Compound & Space group & Theory & Average Al-site bond length (14 nearest neighbors) [angstrom] \\
\hline
Sc$_{3}$Co$_{6}$AlIn$_{2}$ & C2/m & DFT (r2SCAN) & 2.786 \\